Computed values

Within GGA-PBEsol, orthorhombic Y2ScIrGa3Sn2 (space group Amm2, orthorhombic) is found to have a density of states within about 0.4 eV of the Fermi level of 0.345 states/eV per atom, a shear modulus (Hill average) of 53.32 GPa, a Young's modulus (Hill average) of 133.1 GPa, a highest zone-centre vibration of the computed cell of 226.3 cm⁻¹, a Poisson's ratio (Hill average) of 0.248 and a longitudinal speed of sound in a polycrystal of 4.523 km/s. Substitutional Au on the Mg site (site 2 of 5) in hexagonal Mg15Mn (space group P-6m2, hexagonal) (substitution level 1/30) was studied in GGA-PBEsol, where its density of states within about 0.4 eV of the Fermi level equals 0.465 states/eV per atom, its spin polarisation near the Fermi level equals -18.08 % and its largest spin moment on one atom equals 3.837 μB. A neutral Ni-on-Co antisite defect in monoclinic CoNi2Cu5 (space group Pm, monoclinic) (cell size N_atoms = 32) was studied in BEEF-vdW, where its density of states within about 0.4 eV of the Fermi level equals 0.815 states/eV per atom, its spin polarisation near the Fermi level equals -44.11 %, its net spin moment of the cell equals 7.767 μB and its largest spin moment on one atom equals 1.685 μB. Within vdW-DF2, monoclinic YPtGa4 (space group P2_1/m, monoclinic) is found to have a density of states within about 0.4 eV of the Fermi level of 0.298 states/eV per atom. hexagonal Cu3Al (space group P6_3/mmc, hexagonal) was studied in r²SCAN, where its density of states within about 0.4 eV of the Fermi level equals 0.277 states/eV per atom. monoclinic PdAgF4 (space group P2_1/c, monoclinic) was studied in HSE, where its density of states within about 0.4 eV of the Fermi level equals 0.167 states/eV per atom. Within LDA, Bi substituting for Sn in SnTe2 (space group P63mc) (1 in 8) is found to have a density of states within about 0.4 eV of the Fermi level of 0.588 states/eV per atom. A neutral H interstitial in Y10Sn3As3 (space group P-62m) (32-atom cell) was studied in r²SCAN, where its density of states within about 0.4 eV of the Fermi level equals 0.639 states/eV per atom. tetragonal Au5AgGa2 (space group I4/mcm, tetragonal) was studied in GGA-PBEsol, where its density of states within about 0.4 eV of the Fermi level equals 0.245 states/eV per atom. orthorhombic TiMoAuAl (space group Pmmm, orthorhombic) was studied in GGA-PBEsol, where its density of states within about 0.4 eV of the Fermi level equals 0.647 states/eV per atom. Within r²SCAN, tetragonal U3Al2Si3 (space group I4cm, tetragonal) is found to have a density of states within about 0.4 eV of the Fermi level of 0.993 states/eV per atom, a spin polarisation near the Fermi level of 66.58 % and a largest spin moment on one atom of 2.397 μB. rhombohedral Sr2IrZn (space group R3m, rhombohedral) was studied in r2SCAN+SOC, where its density of states within about 0.4 eV of the Fermi level equals 0.577 states/eV per atom. Within GGA-PBEsol, a neutral interstitial B atom in cubic AuNiSb (space group F-43m, cubic) (cell size N_atoms = 24) is found to have a density of states within about 0.4 eV of the Fermi level of 0.473 states/eV per atom. rhombohedral La8GeSe4S3 (space group R-3m, rhombohedral) was studied in LDA, where its density of states within about 0.4 eV of the Fermi level equals 0.400 states/eV per atom, its shear modulus (Hill average) equals 41.69 GPa, its Young's modulus (Hill average) equals 107.2 GPa, its elastic constant C11 equals 137.2 GPa, its elastic constant C12 equals 44.83 GPa and its elastic constant C13 equals 68.55 GPa. A neutral interstitial C atom in tetragonal Mo5RuAl2 (space group P-4m2, tetragonal) (cell size N_atoms = 32) was studied in HSE, where its density of states within about 0.4 eV of the Fermi level equals 0.454 states/eV per atom. Within HSE, Pt substituting for Ni in HfZrNi2Ge4 (space group P4mm) (1 in 8) is found to have a density of states within about 0.4 eV of the Fermi level of 0.431 states/eV per atom. Within r²SCAN, substitutional Si on the In site (site 2 of 3) in tetragonal Ca2AgIn8 (space group P4/mmm, tetragonal) (substitution level 1/32) is found to have a density of states within about 0.4 eV of the Fermi level of 0.407 states/eV per atom. A neutral interstitial B atom in tetragonal SrMg8Ir4 (space group I4/mmm, tetragonal) (cell size N_atoms = 52) was studied in HLE17 (remark: doubtful: the cells may differ in a second way, such as a distortion that only some of them made, so their differences needn't come from the stated change), where its density of states within about 0.4 eV of the Fermi level equals 0.468 states/eV per atom. Within AM05, substitutional Rh on the Pt site (next to 3 Pt and 3 Te) in mitrofanovite Pt3Te4 (16.7% Rh substitution) is found to have a density of states within about 0.4 eV of the Fermi level of 0.397 states/eV per atom. Within r2SCAN+SOC, substitutional Ge on the Sb site (site 3 of 3) in orthorhombic Ga4AlSb5 (space group F222, orthorhombic) (substitution level 1/15) is found to have a density of states within about 0.4 eV of the Fermi level of 0.371 states/eV per atom. Within GGA-PBEsol, rhombohedral NbIr3 (space group R-3m, rhombohedral) is found to have a density of states within about 0.4 eV of the Fermi level of 0.432 states/eV per atom, a shear modulus (Hill average) of 227.7 GPa, a Young's modulus (Hill average) of 560.2 GPa, an elastic constant C11 of 578.4 GPa, an elastic constant C12 of 230.0 GPa and an elastic constant C44 of 272.4 GPa. AgSnSiSe4 (space group C2) was studied in HSE, where its density of states within about 0.4 eV of the Fermi level equals 0.353 states/eV per atom. The neutral Co vacancy in cubic Laves phase ZrCo2 (cell size N_atoms = 24) was studied in GGA-PBEsol, where its density of states within about 0.4 eV of the Fermi level equals 1.285 states/eV per atom. Within mBEEF, HfVTa4Si4 (space group P4/m) is found to have a density of states within about 0.4 eV of the Fermi level of 0.489 states/eV per atom and an energy of mixing from VTa2Si2 and HfTa2Si2 in the P4/mbm structure of 24.76 meV/atom. Substitutional Mo on the W site in tetragonal HfW4O12 (space group I4/mmm, tetragonal) (substitution level 1/16) was studied in SG4, where its density of states within about 0.4 eV of the Fermi level equals 0.288 states/eV per atom. Substitutional Si on the Ge site (12-fold site) in rhombohedral Ta8Ge5 (space group R-3m, rhombohedral) (substitution level 1/10) was studied in r²SCAN, where its density of states within about 0.4 eV of the Fermi level equals 0.547 states/eV per atom. Within LAK, tetragonal RuPt2CuAl8 (space group P422, tetragonal) is found to have a density of states within about 0.4 eV of the Fermi level of 0.388 states/eV per atom. Within LDA, substitutional Y on the Nb site in 2H-NbS2 (substitution level 1/8) (remark: doubtful: the cells may differ in a second way, such as a distortion that only some of them made, so their differences needn't come from the stated change) is found to have a density of states within about 0.4 eV of the Fermi level of 0.614 states/eV per atom. Within r²SCAN, substitutional Pd on the Si site in trigonal TaSi2 (space group P3_212, trigonal) (substitution level 1/18) is found to have a density of states within about 0.4 eV of the Fermi level of 0.286 states/eV per atom. Substitutional Si on the P site in trigonal HgSbP (space group P3m1, trigonal) (substitution level 1/24) was studied in GAM, where its density of states within about 0.4 eV of the Fermi level equals 0.294 states/eV per atom. Within r2SCAN+SOC, the neutral Si vacancy in trigonal SrCaZn2Si2 (space group P-3m1, trigonal) (cell size N_atoms = 24) is found to have a density of states within about 0.4 eV of the Fermi level of 0.356 states/eV per atom. Within r²SCAN, a neutral Pd-on-Ni antisite (site 5 of 5) in CoPdNi5 (space group I4mm) (35-atom cell) is found to have a density of states within about 0.4 eV of the Fermi level of 1.118 states/eV per atom, a spin polarisation near the Fermi level of -72.46 %, a net spin moment of the cell of 28.88 μB and a largest spin moment on one atom of 1.968 μB.